* BaCaZr₂O₆ (space group P4/mmm): SevenNet-l3i5 (machine-learned potential) volume 15 Å³/atom
* DyTaO4 (space group P2/c), -1% biaxial strain in the (010) plane: GGA-PBEsol magnetic moment 0.8 μB/atom
* NaLiAu₂Se₂ (space group P4mm): DFT-LDA formation energy -0.5 eV/atom
* FeGa2Se4 (space group I-42m): GGA-PBE density of states within about 0.4 eV of the Fermi level 0.316 states/eV per atom, largest spin moment on one atom 3.169 μB
* ScLuBiAlO₆ (space group R3): GGA-PBE volume 12 Å³/atom
* Ti₂Mo₂SeTe₇ (space group P3m1), -2.4% isotropic strain within the (0001) plane: DFT-LDA density of states within about 0.4 eV of the Fermi level 0.558 states/eV per atom, energy relative to the unstrained cell 11.14 meV/atom, mean in-plane stress, positive in tension -2.866 GPa
* NaAuRe2O8 (space group I-4), at 3 GPa: GGA-PBEsol change in volume -6.087 %
* 14H-silicon carbide (space group P3m1): GGA-PBE electron effective mass 0.47 m_e [experiment: SiC (α, P63mc): electron mass = 0.6 m_e (averaged effective mass)]
* ordered Ta₀.₂₅Nb₀.₇₅O₂ (space group Pmmm), (010)-plane biaxial strain: +2%, cell clamped out of plane: GGA-PBE mean distance to the nearest neighbour 2.060 Å, shortest distance from O to its first shell of neighbours 2.036 Å, longest distance from O to its first shell of neighbours 2.134 Å
* MgAgAs-type ScAuSn, under uniaxial strain of -1.5% in the [001] direction: GGA-PBE energy relative to the unstrained cell 1.429 meV/atom, uniaxial stress, positive in tension -1.335 GPa
* BaCd₄La (space group F4̄3m), +1.5% axial strain along [001] at fixed cross-section: PET-OMAD-S (machine-learned potential) energy relative to the unstrained cell 1.202 meV/atom, uniaxial stress, positive in tension 0.942 GPa
* Mg5Au (space group R32): DFT-LDA density of states within about 0.2 eV of the Fermi level 0.300 states/eV per atom
* Nb₃Co₃Ge₂Si (space group P6̄): GGA-PBEsol density of states within about 0.2 eV of the Fermi level 0.874 states/eV per atom, spin polarisation near the Fermi level -15.68 %, largest spin moment on one atom 0.164 μB
* ScGe₂InTe₅ (space group P3m1), at 2 GPa: GGA-PBE density of states within about 0.2 eV of the Fermi level 0.417 states/eV per atom
* BiSbO₂Te₂ (space group Cmmm), at 1.5 GPa: optB88-vdW volume 25 Å³/atom
* ordered Zr₀.₅Ti₀.₅S₂ (space group P4̄m2), at 8 GPa: PET-OMat-S (machine-learned potential) volume 18 Å³/atom